Simulation summary

We ran r²SCAN on Ti4Ta2Mo (P-1) and found that its Fermi-level DOS projected onto Ti 3d orbitals (per eV per Ti atom) is 1.31, its Fermi-level DOS projected onto Ta 5d orbitals (per eV per Ta atom) is 0.87 and its Fermi-level DOS projected onto Mo 4d orbitals (per eV per Mo atom) is 0.50.
When BaSrAgZn (F-43m) is calculated with r²SCAN, the Fermi-level DOS projected onto Ba 5d orbitals (per eV per Ba atom) is 1.09, the Fermi-level DOS projected onto Sr 4d orbitals (per eV per Sr atom) is 1.05, the Fermi-level DOS projected onto Ag 4d orbitals (per eV per Ag atom) is 0.047 and the Fermi-level DOS projected onto Zn 3d orbitals (per eV per Zn atom) is 0.006.
We ran r²SCAN on FeCo6Ga (P-6m2) and found that its Fermi-level DOS projected onto Fe 3d orbitals (per eV per Fe atom) is 0.57, its Fermi-level DOS projected onto Co 3d orbitals (per eV per Co atom) is 0.94, its Fermi-level DOS projected onto Ga 4s orbitals (per eV per Ga atom) is 0.039 and its Fermi-level DOS projected onto Ga 4p orbitals (per eV per Ga atom) is 0.30.
We ran r²SCAN on AgSeF6 (P312) and found that its Fermi-level DOS projected onto Ag 4d orbitals (per eV per Ag atom) is 0.45, its Fermi-level DOS projected onto Se 4p orbitals (per eV per Se atom) is 0.009 and its Fermi-level DOS projected onto F 2p orbitals (per eV per F atom) is 0.20.
We ran r²SCAN on Y7Al (Fm-3m) and found that its Fermi-level DOS projected onto Y 4d orbitals (per eV per Y atom) is 0.67 and its Fermi-level DOS projected onto Al 3p orbitals (per eV per Al atom) is 0.41.
When YMg4Rh (Pmma) is calculated with r²SCAN, the Fermi-level DOS projected onto Y 4d orbitals (per eV per Y atom) is 1.25 and the Fermi-level DOS projected onto Rh 4d orbitals (per eV per Rh atom) is 0.43.
We ran r²SCAN on Y4GeAs3 (Pm-3m) and found that its Fermi-level DOS projected onto Y 4d orbitals (per eV per Y atom) is 0.20, its Fermi-level DOS projected onto Ge 4s orbitals (per eV per Ge atom) is 0.006, its Fermi-level DOS projected onto Ge 4p orbitals (per eV per Ge atom) is 0.87, its Fermi-level DOS projected onto As 4s orbitals (per eV per As atom) is 0.002 and its Fermi-level DOS projected onto As 4p orbitals (per eV per As atom) is 0.14.
When La3Pd2Cu9 (Immm) is calculated with r²SCAN, the Fermi-level DOS projected onto La 5d orbitals (per eV per La atom) is 0.70, the Fermi-level DOS projected onto La 4f orbitals (per eV per La atom) is 0.076, the Fermi-level DOS projected onto Pd 4d orbitals (per eV per Pd atom) is 0.16 and the Fermi-level DOS projected onto Cu 3d orbitals (per eV per Cu atom) is 0.077.